First-principles data

At the PBEsol (partly with r2SCAN force constants) + T-matrix and Boltzmann transport level, Ca_C in 3C-silicon carbide (q = +3, spin 1/2, with off-center relaxation of Ca, defects at 1×10²⁶ m⁻³, phonon-electron scattering omitted) (remark: the same calculation in r2SCAN missed its lab check on dopants that give free carriers; leaves out scattering by the defect's spin or reorientation; may not be converged in the phonon mesh; from a small supercell, whose images affect the defect strongly) shows a lattice thermal conductivity at 300 K (with only the defect's mass change) of 322 W/(m K). At the ωB97M(2)//PBE0-D3(BJ) level, the gas-phase reaction PH2Me → PH + CH4 (remark: not checked against measurements) shows a reaction enthalpy at 298 K of 185.3 kJ/mol. At the r2SCAN+rVV10//rev-vdW-DF2 level, the surface reaction AlHF2_ads → AlF2_ads + H_ads on RhAl(110), Al/Rh termination (remark: this method puts whole depositions too far uphill) shows a reaction energy (each species adsorbed separately) of 0.04 eV. According to rev-vdW-DF2//r2SCAN+rVV10, the reaction [C6H6N]* + MoOF4 → F* + [C6H6N]MoOF3* at a full inhibitor layer of aniline (bound by aniline → C6H6N* + ½ H2; 4.5 per nm²) on bare TiN(100) (1.78 nm² cell) (remark: not checked against measurements; from a constrained structure, not a true saddle; the top may be a constrained point on the way into the layer) has a transition-state energy (relative to the separated reactants) of 0.95 eV. At the B2GP-PLYP-D3(BJ)//ωB97X-D3(BJ) level, gaseous SeH(NEtMe) (name: (ethylmethylamido)hydridoselenium) (remark: not checked against measurements) shows a vertical ionization energy of 8.84 eV, an adiabatic electron affinity (the anion is in loosely held pieces) of 0.42 eV and an anion vertical detachment energy (the anion is in loosely held pieces) of 2.46 eV. At the optB88-vdW//rev-vdW-DF2 level, CH2* on Ru(0001) at an EtCp precoverage of 1.9 nm⁻² (periodic surface cell of 1.59 square nanometres) (remark: the same calculation in rev-vdW-DF2 missed its lab check on clean surfaces) shows a formation energy (against CH4(g) and H2(g)) of 0.60 eV. According to HSE06 on r2SCAN geometries, an O atom (bonded to 1 In, 1 Ga and 1 Zn; 2.18 Å from the defect) at interstitial H (charge +1; as a hydroxyl; nearest metals Ga at 2.3 Å, Zn at 2.4 Å, Ga at 2.5 Å, Ga at 2.9 Å and In at 3.3 Å) in amorphous In-Ga-Zn oxide (In:Ga:Zn = 2:1:2) (remark: such values missed their lab check; a learned potential made the glass; includes a lasting rearrangement of the glass) has a quadrupole coupling C_Q of ¹⁷O of 5.31 MHz. At the r2SCAN+rVV10 level, the reaction HfCp(NMe2)3 → C11H22HfN3* + H* (by C-H scission; HfCp(NMe2)3 = (cyclopentadienyl)tris(dimethylamido)hafnium) at a full inhibitor layer of hexanethiol (bound by HexSH → C6H13S* + ½ H2; 6.1 per nm²) on clean W(110) surface (1.48 nm² periodic slab model) (remark: not checked against measurements; from a constrained structure, not a true saddle; other bonds change too; the inhibitors move aside, over an unknown barrier) shows a transition-state energy (relative to the separated reactants) of 10.93 eV, an activation barrier (from the adsorbed state) of 11.37 eV and a shift of the transition-state energy by the inhibitor (inhibited less uninhibited surface, each at its best site) of 14.14 eV. According to HSE06 at r2SCAN's lattice, a nearest-neighbor Hf_Al–N_i pair in wurtzite aluminum nitride (q = -2, point group Cs) has a mean distance from N to 3 Al neighbours (for the defect's N, 72-site cell, one k-point) of 1.975 Å. According to r2SCAN, Er_Y in YAG (YAG) (remark: this charge state isn't settled) has a distance from the Er atom to its nearest neighbour, O (charge +1) of 2.28 Å and a displacement of the Er atom from the lattice site (charge +1) of 0.14 Å. According to transition-state theory on HSE06-D3(BJ)//r2SCAN+rVV10, the reaction O-H* + MoCl5 → O-MoCl4* + HCl at a full inhibitor layer of (3-aminopropyl)triethoxysilane (bound by APTES + H* → SiC7H18NO2* + C2H6O; 1.4 per nm²), less one molecule per cell, on amorphous SiO2 with 4.1×10¹⁴ OH/cm² (1.45 nm² surface unit cell, gas-phase pressure of 10 Pa) (remark: not checked against measurements; an unconfirmed saddle; one patch of a glass that a learned potential made; the separated products may be too high; the slab has a lower form; with estimated vibrations) has a log10 of the net rate per site in s⁻¹, ignoring competing reactions (250 °C) of 2.9, a log10 of the net rate per site in s⁻¹, ignoring competing reactions (400 °C) of 2.7 and a log10 of the net rate per site in s⁻¹, ignoring competing reactions (550 °C) of 2.1. At the PBEsol + dilute-defect thermodynamics level, Cu_Al in CuAl in C2/m, No. 12 (site with mult. 2, site symm. 2/m, unit cell with beta = 125°) (remark: not checked against measurements) shows an effective (Arrhenius) formation energy at 300 °C (stoichiometric crystal) of 0.39 eV, an effective (Arrhenius) formation energy at 300 °C (0.2 at.% excess Al) of 0.98 eV and an effective (Arrhenius) formation energy at 300 °C (0.2 at.% excess Cu) of -0.01 eV. According to HSE06, Cl substitutional at the Te site of freestanding single-layer GaTe has a most stable charge with Fermi level in mid gap of 1 e, a highest stable charge of 1 e and a lowest stable charge of -1 e. At the PBE0-D3(BJ) on r2SCAN+rVV10 geometries level, the reaction Si-N + CH3OH → Si-OCH3 + H-N of one molecule with one Si-N bond in hydrogenated amorphous silicon carbonitride (SiCN:H) with 39% H (modelled as Si36N22C28H54) (at one 1.77 Å bond picked for a low transition state, with the attacked Si bonded to 2 N and 2 C, and the leaving N to 1 H and 2 Si at angles of 116° and 118° to the bond) (remark: the same calculation in r2SCAN+rVV10 missed its lab check on reaction energies; the glass is a bond-switching model; the attacked bond doesn't fully break) shows a reaction energy (from the free gas and the empty glass, negative if favourable) of -0.78 eV. According to r2SCAN, C on Si's site next to N on Si's site in diamond cubic Si in Fd-3m (charge 0, C3v symmetry, local vibrational mode: the 2nd highest of 2, 2-fold degenerate) has a harmonic wavenumber of 674 cm-1, a harmonic wavenumber (64-site cell, one k-point) of 668 cm-1 and a harmonic wavenumber (¹⁵N in place of ¹⁴N at the defect's N) of 656 cm-1. According to r2SCAN, Pt_Al in sapphire (alumina) (defect charge of +1) has a Bader charge of O (mean over 6 atoms 2.0 Å from the defect's centre) of -1.39 e, a Bader charge of Al (one atom 2.7 Å from the defect's centre) of 2.51 e, a Bader charge of Al (mean over 3 atoms 2.9 Å from the defect's centre) of 2.51 e, a Bader charge of O (mean over 3 atoms 3.2 Å from the defect's centre) of -1.67 e and a Bader charge of Al (mean over 2 atoms 3.3 Å from the defect's centre) of 2.51 e. At the rev-vdW-DF2//r2SCAN+rVV10 level, the reaction In* + F* + CH4(g) → In(CH3)* + HF(g) at a top In atom (originally bonded to 6 F) on InF3 (01-12) (in-plane supercell area: 1.17 nm2) (remark: not checked against measurements) shows a reaction energy of the ligand's uptake of 1.35 eV. According to RPBE, Va_Si in iridium monosilicide in Pnma, No. 62 (remark: the same calculation in r2SCAN missed its lab check on diffusion in compounds; the perfect crystal would probably distort at 0 K; a lower path may exist; the crystal distorts easily, so it may depend on the cell) has a migration barrier (along a) of 1.42 eV and a migration barrier (along c) of 1.42 eV. According to TASK, a V_O + NH complex near the a-SiO2/a-InGaZnO4 interface (in the amorphous InGaZnO4, 0.8 Å away from interface 1) (remark: one site in one model; one charge is only metastable; the same calculation in HSE06 missed its lab check) has a transition level above valence band of amorphous InGaZnO4 (+1/0) of -0.12 eV. At the LC-ωPBE-D3(BJ)/SMD//B3LYP-D4 level, the aqueous reaction with reactants Cl2 and SiH(SiH3)3 and products SiH3Cl and SiHCl(SiH3)2 (purely implicit solvation in pure water, undissociated molecules at 1 M) (remark: checked against only a few measurements) shows a Gibbs energy of reaction at 25 °C of -343.5 kJ/mol. At the RPBE on r2SCAN geometries level, In on Mo's site at the coherent twin boundary on (112) in Mo in Im-3m (remark: not checked against measurements) shows a segregation energy (on the site nearest the fault plane, negative if bound) of -0.184 eV and a segregation energy (on the lowest site near the fault, negative if bound) of -0.182 eV. According to HISS, a-In-Ga-Zn-O (In:Ga:Zn = 1:1:4) containing an F_i defect (site occupied as fluoride at defect charge -1, F bound 2.05 Å from Ga and 2.22 Å from In, electron chemical potential at the CBM, ½F2 reference state) (remark: a learned potential made the glass; not checked against measurements; one site in one model; includes a lasting rearrangement of the glass) has a formation energy (charge -1) of -3.89 eV. At the HSE06 level, Ni on Hf's site in monoclinic HfO2 in P21/c (charge +2, spin 1, about C1 symmetry, nucleus: O with 1 Ni at 1.94 Å and 2 Hf at 2.33 to 2.48 Å, with the most spin) (remark: a lower, rearranged state exists) shows an isotropic ¹⁷O hyperfine coupling a of -31.9 MHz, an axial ¹⁷O hyperfine coupling b (A∥ = a + 2b) of -64.3 MHz, a quadrupole coupling eQVzz/h of ¹⁷O of -12.7 MHz, a field-gradient asymmetry η of 0.69, a net spin on the atom (in its Voronoi cell) of 0.942 electrons and a net s spin on the atom (in its PAW sphere) of 0.015 electrons. According to transition-state theory on optB88-vdW//r2SCAN+rVV10 (no better than guessing on published processes), the initial uptake of HfCl4 after the inhibitor (dimethylamino)trimethylsilane (100 Pa; a layer with a one-molecule gap in each cell wherever it stays) on clean Pt(111) compared with amorphous SiO2 with an OH density of 4.1 nm⁻² (at 10 Pa precursor) (remark: r2SCAN+rVV10 missed its lab check on sticking probabilities; first steps on ideal surfaces, not a film's selectivity; one patch of a glass that a learned potential made; the slab has a lower form; this approach missed its lab check on selectivity; uptake on Pt(111) may be too high; uptake on SiO2 may be too high) has a log10 of the uptake rate on Pt(111) over that on SiO2 (150 °C) of 0.4 and a log10 of the uptake rate on Pt(111) over that on SiO2 (250 °C) of 1.0. At the RPBE level, CaCu5-type LaCu5 (remark: not checked against measurements) shows an electron-phonon coupling constant λ of 0.501, a transport electron-phonon coupling constant λ_tr (along a) of 0.504, a transport electron-phonon coupling constant λ_tr (along c) of 0.564 and a logarithmic average phonon energy ω_log of 10.7 meV. At the rev-vdW-DF2 level, the elementary step MoO2(NH3)Br* → MoO2Br* + NH3* on the Mo/N termination of β-Mo2N(001) (remark: this method puts whole depositions too far uphill; the program warned about an electronic state) shows a reaction energy (each species adsorbed separately) of -0.08 eV. According to a collision-limit estimate on PBE0-D3(BJ), the gas-phase reaction InMe → In + Me (remark: not checked against measurements; spin-orbit coupling is treated only roughly) has a log10 of an upper bound on the high-pressure rate constant in s⁻¹ (200 °C) of -7.6, a log10 of an upper bound on the high-pressure rate constant in s⁻¹ (300 °C) of -3.5 and a log10 of an upper bound on the high-pressure rate constant in s⁻¹ (400 °C) of -0.7. According to r2SCAN+rVV10, wurtzite AlN with Sc on 41.7% of the cation sites ((0001) film at -1% biaxial strain, one quasi-random Al28Sc20N48 cell) has an effective coordination number of Al of 4.0, a mean bond length of Al of 1.907 Å, an effective coordination number of Sc of 4.0, a mean bond length of Sc of 2.068 Å, an effective coordination number of N of 3.8 and a mean bond length of N of 1.957 Å. At the scalar-relativistic MP2 level, the isolated neutral He–Ba diatomic system (zero of energy at infinitely separated atoms, lowest electronic state obtained) (remark: not checked against measurements) shows an interaction energy (3.75 Å apart) of 0.065 eV and an interaction energy (4 Å apart) of 0.040 eV. At the harmonic transition-state theory on optB88-vdW//rev-vdW-DF2 level, the SiClI3* → SiI3* + Cl* step on the Ni-terminated δ-Ni2Si(100) slab (axes b < a < c) (remark: the same calculation in rev-vdW-DF2 missed its lab check on barriers; DFT didn't follow the whole path) shows a log10 of the forward rate constant in s⁻¹ (200 °C) of 10.9, a log10 of the forward rate constant in s⁻¹ (300 °C) of 11.2, a log10 of the forward rate constant in s⁻¹ (400 °C) of 11.3, a log10 of the backward rate constant in s⁻¹ (300 °C, per site at unit coverages) of -0.5 and a log10 of the reaction probability per collision from the gas (300 °C) of 0.0. According to r2SCAN, sigma-5 (210)[001] symmetric tilt grain boundary in fcc Rh with Cl impurity (area per solute atom of 0.81 nm²) (remark: this method missed its lab check) has a segregation energy from a substitutional site in bulk Rh (negative if bound) (most stable site) of -1.57 eV. According to RPBE//r2SCAN+rVV10, the etch reaction ZnO(s) + 2 Hacac(g) → Zn(acac)2(g) + H2O(g) of ZnO bulk in P63mc (remark: only r2SCAN+rVV10 has a lab check's verdict) has an overall reaction energy per atom removed of -0.16 eV.